## Ir4SSb4Se3 [#146]
HSE06 results
computed band gap: 1.98 eV

## MgCd3STe3 [Amm2], on the lattice of MgZn3STe3
PBEsol+SOC results
computed band gap: 0.56 eV

## AlCu2Pt [#10]
LDA (VWN) results
computed band gap: 0.00 eV

## ordered Sr0.25Ca0.75Te [#65]
DD-RSH-CAM results
computed band gap: 2.77 eV

## HfNbO4 [#109]
OFR2 results
computed band gap: 0.00 eV

## orthorhombic MgN2Si [#33], under uniaxial strain of -1.2% in the [100] direction
HSE06 results
computed band gap: 5.59 eV
experiment: unstrained MgN2Si (Pna21): band gap = 5.6 eV (X-ray emission and absorption)

## Ag3Al4Co [#123]
optB86b-vdW+SOC results
computed band gap: 0.00 eV

## HfIrMnTi [#99]
LDA results
computed band gap: 0.00 eV

## BeKSb [#187]
r²SCAN results
computed band gap: 0.94 eV

## orthorhombic InO4V, under uniaxial strain of -1.6% in the [100] direction
r2SCAN+SOC results
computed band gap: 3.63 eV

## CCo2ScSi [#42]
HSE06 results
computed band gap: 0.00 eV

## rutile O2Pb, ε_biax = +1.2% in the (100) plane
HSE06 results
computed band gap: 0.25 eV
experiment: unstrained O2Pb (β, P42/mnm): optical gap = 1.7 eV